{"compound": "P-3m1 CaMg2Sb2(0001) on I4mm BaSrTi2O6(110) [perovskite (100)]", "method": "r²SCAN+rVV10 with HSE06 band edges", "barrier height for holes going from CaMg2Sb2 to BaSrTi2O6 [eV]": 3.42, "barrier height for electrons going from BaSrTi2O6 to CaMg2Sb2 [eV]": 1.29}
{"compound": "MgGeAs2(001) (I-42d)/ZnTe(100) (F-43m)", "method": "r²SCAN+rVV10 with HSE06 band edges", "remark": "not checked against measurements", "barrier height for holes going from MgGeAs2 to ZnTe [eV]": -0.38, "barrier height for electrons going from ZnTe to MgGeAs2 [eV]": -0.90}
{"compound": "AlAs(110) (F-43m)/BP(110) (F-43m)", "method": "r²SCAN+rVV10 with HSE06 band edges", "barrier height for holes going from AlAs to BP [eV]": -0.57, "barrier height for electrons going from BP to AlAs [eV]": -0.55}
{"compound": "BiGaO3(001) (Pcca)/GeO2(10-10) (P3121)", "method": "r²SCAN+rVV10 with HSE06 band edges", "barrier height for holes going from BiGaO3 to GeO2 [eV]": 2.24, "barrier height for electrons going from GeO2 to BiGaO3 [eV]": -0.25}
{"compound": "GeO2(110) (P42/mnm)/WS2(0001) (P63/mmc)", "method": "r²SCAN+rVV10 with HSE06 band edges", "barrier height for holes going from GeO2 to WS2 [eV]": -3.99, "barrier height for electrons going from WS2 to GeO2 [eV]": -1.74}
{"compound": "GdNbO4(010) (C2/c)/Ta2O5(111) (C2/c)", "method": "r²SCAN+rVV10 with HSE06 band edges", "remark": "4f levels left out", "barrier height for holes going from GdNbO4 to Ta2O5 [eV]": -0.11, "barrier height for electrons going from Ta2O5 to GdNbO4 [eV]": 0.39}
{"compound": "La2Hf2O7(110) (Fd-3m)/Ga2Se3(010) (Cc)", "method": "r²SCAN+rVV10 with HSE06 band edges", "barrier height for holes going from La2Hf2O7 to Ga2Se3 [eV]": -2.11, "barrier height for electrons going from Ga2Se3 to La2Hf2O7 [eV]": 1.74}
{"compound": "Si2N2O(100) (Cmc21)/InGaO3(0001) (P63/mmc)", "method": "r²SCAN+rVV10 with HSE06 band edges", "barrier height for holes going from Si2N2O to InGaO3 [eV]": 1.42, "barrier height for electrons going from InGaO3 to Si2N2O [eV]": 4.77}
{"compound": "TiS3(101) (P21/m)/AlGa3N4(010) (Cm) [wurtzite (11-20)]", "method": "r²SCAN+rVV10 with HSE06 band edges", "barrier height for holes going from TiS3 to AlGa3N4 [eV]": 0.87, "barrier height for electrons going from AlGa3N4 to TiS3 [eV]": -1.78}
{"compound": "FeP2(101) (Pnnm)/Al2O3(100) (C2/m)", "method": "r²SCAN+rVV10 with HSE06 band edges", "barrier height for holes going from FeP2 to Al2O3 [eV]": 2.74, "barrier height for electrons going from Al2O3 to FeP2 [eV]": -2.29}
{"compound": "RbLuS2(0001) (R-3m)/CeO2(111) (Fm-3m)", "method": "r²SCAN+rVV10 with HSE06 band edges", "barrier height for holes going from RbLuS2 to CeO2 [eV]": 2.39, "barrier height for electrons going from CeO2 to RbLuS2 [eV]": 2.15}
{"compound": "AlSb(110) (F-43m)/Al2O3(100) (C2/m)", "method": "r²SCAN+rVV10 with HSE06 band edges", "barrier height for holes going from AlSb to Al2O3 [eV]": 2.76, "barrier height for electrons going from Al2O3 to AlSb [eV]": -2.32}
{"compound": "ZnSe(100) (F-43m)/BaO(100) (Fm-3m)", "method": "r²SCAN+rVV10 with HSE06 band edges", "barrier height for holes going from ZnSe to BaO [eV]": 0.89, "barrier height for electrons going from BaO to ZnSe [eV]": 0.00}
{"compound": "I-42d AgAlS2(101) on I-42d MgSiAs2(101), fit 2", "method": "r²SCAN+rVV10 with dielectric-dependent hybrid r²SCAN band edges", "remark": "this method missed its lab check", "barrier height for holes going from AgAlS2 to MgSiAs2 [eV]": -0.81, "barrier height for electrons going from MgSiAs2 to AgAlS2 [eV]": 1.02}
{"compound": "SrIn2P2(0001) (P63/mmc)/MoTe2(0001) (P63/mmc)", "method": "r²SCAN+rVV10 with HSE06 band edges", "barrier height for holes going from SrIn2P2 to MoTe2 [eV]": 0.58, "barrier height for electrons going from MoTe2 to SrIn2P2 [eV]": 0.37}
{"compound": "Al5C3N(0001) (P63/mmc)/Ge(100) (Fd-3m)", "method": "r²SCAN+rVV10 with HSE06 band edges", "barrier height for holes going from Al5C3N to Ge [eV]": -1.59, "barrier height for electrons going from Ge to Al5C3N [eV]": 0.04}
{"compound": "Pbca HfO2(010) on F-43m GaP(110)", "method": "r²SCAN+rVV10 with HSE06 band edges", "barrier height for holes going from HfO2 to GaP [eV]": -3.53, "barrier height for electrons going from GaP to HfO2 [eV]": 0.26}
{"compound": "CdS(110) (F-43m)/ZnSnAs2(110) (I-42d)", "method": "r²SCAN+rVV10", "remark": "not checked against measurements", "barrier height for holes going from CdS to ZnSnAs2 [eV]": -1.27, "barrier height for electrons going from ZnSnAs2 to CdS [eV]": -0.03}
{"compound": "SnO(001) (P4/nmm)/NbRuSb(100) (F-43m)", "method": "r²SCAN+rVV10 with HSE06 band edges", "barrier height for holes going from SnO to NbRuSb [eV]": 0.59, "barrier height for electrons going from NbRuSb to SnO [eV]": -0.16}
{"compound": "InGaP2(001) (P-4m2) [zincblende (100)]/SrO(100) (Fm-3m)", "method": "r²SCAN+rVV10 with HSE06 band edges", "barrier height for holes going from InGaP2 to SrO [eV]": 2.07, "barrier height for electrons going from SrO to InGaP2 [eV]": -0.92}
{"compound": "AlGaAs2(112) (P-4m2) [zincblende (110)]/DyNiSb(110) (F-43m)", "method": "r²SCAN+rVV10 with HSE06 band edges", "remark": "4f levels left out", "barrier height for holes going from AlGaAs2 to DyNiSb [eV]": -0.50, "barrier height for electrons going from DyNiSb to AlGaAs2 [eV]": 0.82}
{"compound": "R32 Ga7Te10(01-12) on Fm-3m GeTe(110)", "method": "r²SCAN+rVV10 with HSE06 band edges", "barrier height for holes going from Ga7Te10 to GeTe [eV]": -0.65, "barrier height for electrons going from GeTe to Ga7Te10 [eV]": 0.55}
{"compound": "GaN(110) (F-43m)/LaAlO3(110) (Pm-3m)", "method": "r²SCAN+rVV10 with HSE06 band edges", "barrier height for holes going from GaN to LaAlO3 [eV]": 1.68, "barrier height for electrons going from LaAlO3 to GaN [eV]": -0.18}
{"compound": "Pm-3m K3OI(100) on Fm-3m YN(100)", "method": "r²SCAN+rVV10 with HSE06 band edges", "barrier height for holes going from K3OI to YN [eV]": -1.56, "barrier height for electrons going from YN to K3OI [eV]": -0.27}